| Formula | Space group | System | Functional | Remark | Result |
|---|---|---|---|---|---|
| In2F3 | C2/m | +1.5% biaxial strain parallel to (001) | hybrid DFT (HSE06) | - | volume per atom 18.9 A^3/atom |
| ordered AgNbSe0.5S2.5 | Cm | - | MS-B86bl | doubtful: it includes the strain energy of another functional's geometry | formation energy -0.55 eV per atom |
| SrCuCd2F8 | Cmmm | - | DFT (PBEsol) | - | largest local magnetic moment (spin contribution) 0.726 μB |
| Ca2LaNaSe4 | Cmmm | - | hybrid DFT (HSE06) | - | theoretical direct band gap 2.928 eV; direction-averaged hole mass mh (harmonic mean) 0.555 m0 |